Simulation summary

Hf₂ZrNbN₄ (#119) was studied in DFT-PBEsol, where its density of states within about 0.4 eV of the Fermi level equals 0.372 states/eV per atom. TiRhCu₂ (#139) was studied in DFT-PBEsol, where its density of states within about 0.4 eV of the Fermi level equals 0.413 states/eV per atom.